{"compound": "Hg4MgSe5", "space_group": "I-4m2, no. 119", "method": "r2SCAN+rVV10", "magnetic moment [μB/atom]": 0.00}
{"compound": "AgNbSiS4", "space_group": "P21/c", "method": "r2SCAN+rVV10", "magnetic moment [μB/atom]": 0.00}
{"compound": "GaF3 (gallium trifluoride)", "space_group": "P6_322, no. 182", "method": "r2SCAN+rVV10", "magnetic moment [μB/atom]": 0.00}
{"compound": "PtSe4Y2", "space_group": "C2/m, no. 12", "method": "r2SCAN+rVV10", "magnetic moment [μB/atom]": 0.00}
{"compound": "ScFeAsTe", "space_group": "P3m1", "method": "r2SCAN", "magnetic moment [μB/atom]": 0.00}
{"compound": "CdTe (cadmium telluride)", "space_group": "Pm-3n, no. 223", "method": "r2SCAN+rVV10", "magnetic moment [μB/atom]": 0.00}
{"compound": "N2SrTi", "space_group": "P2_1/c, no. 14", "method": "r2SCAN", "magnetic moment [μB/atom]": 0.00}
{"compound": "AgCu2O4Sb", "space_group": "C2/c, no. 15", "method": "r2SCAN+rVV10", "magnetic moment [μB/atom]": 0.00}
{"compound": "Ba5Fe5O16RbW", "space_group": "P6_3mc, no. 186", "method": "r2SCAN", "magnetic moment [μB/atom]": 0.00}
{"compound": "Cu5Ti", "space_group": "F-43m, no. 216", "method": "r2SCAN", "magnetic moment [μB/atom]": 0.00}
{"compound": "La3Cr2N6", "space_group": "I4/mmm", "method": "r2SCAN", "magnetic moment [μB/atom]": 0.00}
{"compound": "Pt3SiY2", "space_group": "P2_1/c, no. 14", "method": "r2SCAN", "magnetic moment [μB/atom]": 0.00}